Calculated properties

## Ca2WInO6 (space group Fm-3m), at a pressure of 8 GPa
r2SCAN meta-GGA results
remark: doubtful: the average over energy may be far from the value at the Fermi level itself, and can even change the other way
electronic density of states near the Fermi level (within about 0.2 eV): 0.712 states/eV per atom

## AgHg2InSe4 (space group Fmm2)
DFT (PBEsol) results
volume per atom: 28 A^3/atom

## In2TeSe (space group P3m1)
r2SCAN+rVV10 results
conduction-band effective mass: 0.09 mₑ

## BaCo2Si (space group P63/mmc), (0001) biaxial strain, ε = -1.2%
DFT (PBEsol) results
computed Eg: 0.0 eV

## AgBiF4 (space group Pmn21)
PET-MAD-S 1.6 (machine-learned potential) results
bulk modulus: 60 GPa

## AlMnNi2C (space group P4/mmm)
RPA@PBEsol results
remark: doubtful: it includes the strain energy of another functional's geometry
ΔHf: -0.2 eV/atom

## Cu2CrBr6 (space group R3), using the Cu2CrCl6 cell parameters
rev-vdW-DF2 results
average nearest-neighbour interatomic distance: 2.484 Å
Br-site bond length averaged over the 2 nearest neighbours: 2.502 Å

## Bi2Sb2STe5 (space group P2/m), +1.5% biaxial strain in (001), no Poisson relaxation
B1WC results
computed lowest direct band-gap energy E_dir: 0.626 eV